Computed values

Within HSE06 on r2SCAN geometries, an In atom (bonded to 6 O; 3.83 Å from the defect) at an O vacancy holding one H (charge +1; as H on metal; the missing O was bonded to 1 In, 1 Ga and 2 Zn; nearest metals Ga at 1.9 Å, Zn at 2.0 Å, In at 2.1 Å, Zn at 2.6 Å and Ga at 3.5 Å) in a-InGaZnO4 (cooling rate 270 K/ps) (remark: such values missed their lab check, which had only other elements; a learned potential made the glass) is found to have a ¹¹⁵In quadrupolar coupling constant C_Q of -233 MHz. An In atom (bonded to 4 O; to 5 O without the defect; 2.70 Å from the defect) at an O vacancy holding two H (charge +2; as one H on metal and a hydroxyl; the missing O was bonded to 4 In; nearest metals In at 2.0 Å, In at 2.3 Å, In at 2.4 Å, In at 2.7 Å and In at 3.6 Å) in amorphous In-Ga-Zn oxide (In:Ga:Zn = 2:1:1) was studied in HSE06 on r2SCAN geometries (remark: such values missed their lab check, which had only other elements; a learned potential made the glass), where its ¹¹⁵In quadrupolar coupling constant C_Q equals -267 MHz. An In atom (bonded to 5 O at 2.08 to 2.58 Å) in amorphous In-Ga-Zn-O (In:Ga:Zn = 2:2:1) (undefected host, quenched structure no. 5) was studied in r2SCAN with semicore states (remark: such values missed their lab check, which had only other elements; a learned potential made the glass), where its ¹¹⁵In quadrupolar coupling constant C_Q equals -213 MHz. Within LAK on r2SCAN geometries, an In atom (bonded to 5 O; to 4 O without the defect; 2.74 Å from the defect) at interstitial H (charge -1; as a hydroxyl; nearest metals Zn at 2.3 Å, Ga at 2.3 Å, Zn at 2.6 Å, Zn at 2.7 Å and In at 2.7 Å) in amorphous In-Ga-Zn oxide (In:Ga:Zn = 4:2:3) (remark: such values missed their lab check, which had only other elements; a learned potential made the glass; metals trap two of the electrons, and in HSE06 such forms are almost never as stable as charge +1) is found to have a ¹¹⁵In quadrupolar coupling constant C_Q of 150 MHz.